Simulation summary

Formula & Space group & Case & Theory & Result \\
\hline
V4PbC2As & P-6m2 & on the lattice of V4GaC2As & r2SCAN & elastic constant C33 403.5 GPa; elastic constant C44 143.0 GPa; Poisson's ratio (Hill average) 0.296; longitudinal speed of sound in a polycrystal 6.896 km/s; transverse speed of sound in a polycrystal 3.711 km/s; elastic Debye temperature 541.8 K \\
Al3Co3CuIr & P4mm & - & MACE-MPA-0 (machine-learned potential) & shear modulus (Hill average) 70.11 GPa; Young's modulus (Hill average) 187.0 GPa; elastic constant C11 218.3 GPa; elastic constant C12 185.2 GPa; elastic constant C13 144.1 GPa; elastic constant C33 306.3 GPa \\
ordered Sn0.125Ge0.625Si0.25 & Pmm2 & - & r2SCAN & lattice constant a 4.048 Å; lattice constant b 8.089 Å; lattice constant c 5.727 Å; density 4.764 g/cm³; mean distance to the nearest neighbour 2.425 Å \\
Ge2Pb3Sn & I-4m2 & - & PBEsol & formation energy 0.24 eV/atom \\
CoCuO4 & I41md & external pressure of 4 GPa & HSE06 & magnetic moment 0.33 μB/atom \\
Mn2MoN & R3m & -1% isotropic strain within the (11-20) plane & PBEsol+DMFT & calculated band gap 0.00 eV \\
CGeSi6 & Amm2 & uniaxially strained by +1.5% along [001], zero transverse strain & PET-MAD-S 1.6 (machine-learned potential) & energy relative to the unstrained cell 2.100 meV/atom; uniaxial stress, positive in tension 2.512 GPa \\
AlIrLiNb & P-42m & +0.8% isotropic strain within the (100) plane & r2SCAN & lattice constant c 6.121 Å; density 8.904 g/cm³; mean distance to the nearest neighbour 2.622 Å; shortest distance from Al to its first shell of neighbours 2.607 Å; longest distance from Al to its first shell of neighbours 3.143 Å; strain normal to the (100) plane -0.810 % \\
ordered Zr0.75Ti0.25O2 & I-42m & - & G0W0+BSE & binding energy of the lowest direct exciton 0.498 eV; energy of the lowest bright exciton 4.963 eV; refractive index at 589 nm with excitons 2.310 \\
Ag2MgS4Sn & I-42m & - & PET-OMAD-S (machine-learned potential) & bulk modulus 57 GPa \\
Al4Co2CuNi & Pmm2 & - & HSE06 & calculated band gap 0.00 eV \\
AgBa2O4Y & P4/mmm & external pressure of 20 GPa & r2SCAN & volume 17.0 Å³/atom \\